Calculated properties

We ran r2SCAN meta-GGA on La2ZnTi3O10 [I-4m2] and found that its electron density of states mass is 1.2 m_e, its effective density of conduction states at 300 K is 3.4e+19 per cm³, its distance to the next conduction band is 0.20 eV, its hole mass is 2.5 m_e, its hole density of states mass is 4.4 m_e and its effective density of valence states at 300 K is 2.3e+20 per cm³.

We ran r2SCAN meta-GGA on Ca3YIn4 [P4/mmm] and found that its computed band gap is 0.00 eV.

We ran r2SCAN meta-GGA on ZnTaNbO₆ [P3̄1c, trigonal] and found that its electron mass (in the ab plane) is 1.2 m_e and its electron mass (along c) is 1.4 m_e.

When niobium trisulphide [P2₁/m, monoclinic] is calculated with r2SCAN+rVV10, the permittivity at 633 nm (ε1) is 2.6 and the permittivity at 633 nm (ε2) is 5.2.

We ran r2SCAN meta-GGA on CaTiWO6 [P-31c] and found that its bulk over shear modulus is 2.15, its longitudinal sound speed is 5.93 km/s, its transverse sound speed is 3.18 km/s, its mean sound speed is 3.55 km/s, its Debye temperature is 454 K and its minimum lattice thermal conductivity is 1.3 W/(m K).

We ran HSE06 hybrid DFT on LuSAt [Pmmn] and found that its computed least direct gap is 2.98 eV, its computed band gap with spin-orbit coupling is 2.36 eV and its computed least direct gap with spin-orbit coupling is 2.36 eV.

We ran r2SCAN+rVV10 on YBiBr₆ [C2, monoclinic] and found that its electron mass within layers is 2.6 m_e, its electron density of states mass is 5.3 m_e, its effective density of conduction states at 300 K is 3.1e+20 per cm³, its distance to the next conduction band is 0.04 eV, its hole mass is 2.0 m_e and its hole mass within layers is 1.9 m_e.

When Ni₆GaGe [P4/mmm, tetragonal] is calculated with r2SCAN meta-GGA, the field gradient Vzz (Ga) is -0.01 ×10²¹ V/m², the field gradient Vzz (Ge) is -0.18 ×10²¹ V/m², the field gradient's asymmetry (Ge) is 0.00, the quadrupole coupling size (Ge) is 0.837 MHz and the highest NQR line (Ge) is 0.139 MHz.

We ran r2SCAN meta-GGA on α-gallium oxide hydroxide [Pnma, orthorhombic] and found that its bulk modulus is 141 GPa.

When Ti₃Ru₂Zn [P4/mmm, tetragonal] is calculated with r2SCAN meta-GGA, the quadrupole coupling size (Zn) is 4.58 MHz and the highest NQR line (Zn) is 1.37 MHz.

We ran r2SCAN+rVV10 on Y₆CuSb₂ [P6̄2m, hexagonal] and found that its states at the Fermi level is 0.64 per eV per atom.

When CsNaVCl₆ [C2, monoclinic] is calculated with r2SCAN+U+rVV10 shifted to the HSE06 gap, the computed onset above band gap is 0.12 eV, the onset of direct absorption at 10 per μm is 3.31 eV, the direct absorption at 589 nm is 0.00 per μm and the efficiency of an ideal solar cell 0.5 μm thick by direct absorption is 7.7 %.

When AgAu₂Bi₂ [P4/mbm, tetragonal] is calculated with r2SCAN meta-GGA, the electrons per atom (filled shells, Bi 6p) is 3.3 and the band centre from the Fermi level (filled shells, Bi 6p) is -3.35 eV.

We ran r2SCAN+rVV10 on C₁₄H₁₇ClN₂O₃ [P1̄, triclinic] and found that its electron mass (at 5° from [10−1]) is 2.1 m_e and its electron mass (at 26° from [101]) is 5.6 m_e.

When NaPaAs₂ [R3̄m, rhombohedral] is calculated with r2SCAN+SOC, the valence spin splitting is 0.00 meV, the valence spin splitting coefficient α is 0.00 eV Å, the conduction spin splitting is 0.00 meV and the conduction spin splitting coefficient α is 0.00 eV Å.

We ran r2SCAN meta-GGA on Zr₃Ni₄As₄ [Pm, monoclinic] and found that its elastic constant (C44) is 79.7 GPa, its elastic constant (C55) is 55.0 GPa, its elastic constant (C66) is 75.9 GPa, its elastic constant (C15) is -3.3 GPa, its elastic constant (C25) is -2.7 GPa and its elastic constant (C35) is -12.5 GPa.